{"compound": "bare Ir(111) surface", "system": "surface Ir atom (bonded to 9 Ir, and to C of the adsorbate; level with the adsorbate-free surface's top heavy atom) beside intact adsorbed (1,3-cyclohexadiene)(methylcyclopentadienyl)iridium, coverage 0.98 per nm²", "method": "r²SCAN ΔSCF on r²SCAN+rVV10 geometries", "remark": "its lab check passed, but had no case like this; partly dissociated, with a bond stretched by over 18%", "core-level Ir 4f7/2 binding energy (from the Fermi level, calibrated to one measured line) [eV]": 60.51, "core-level Ir 4f7/2 binding-energy shift (relative to the substrate's own line) [eV]": -0.30, "initial-state part of the Ir 4f7/2 shift (relative to the substrate's own line) [eV]": -0.42, "final-state (screening) part of the Ir 4f7/2 shift (relative to the substrate's own line) [eV]": 0.12}